monoclinic NiCuBa$_{2}$O$_{4}$ in C2/m, no. 12 (biaxial ε$_{∥}$ = -1%, (001) plane) was studied in evGW0@r2SCAN, where its theoretical band gap equals 2.24 eV.
AsP3Te6 in Pm was studied in HSE12s (remark: doubtful: it includes the strain energy of another functional's geometry), where its formation energy referenced to the R$\bar{3}$m phases of As$_{2}$Te$_{3}$ and P$_{2}$Te$_{3}$ equals -14.64 meV atom⁻¹.